Co3Zn2Ga (P-3m1, #164) / GGA-PBEsol / formation energy: -0.1 eV per atom
InGa2S4 (Pm, #6) / r2SCAN+D3(BJ) / formation energy: -0.7 eV per atom
C2H2N2O (Pnma, #62), at 1 GPa / evGW0@r2SCAN / calculated smallest direct gap: 7.727 eV
Ta2NbPO10 (Cm, #8) / PET-OMat-S (machine-learned potential) / volume: 12 Å³ per atom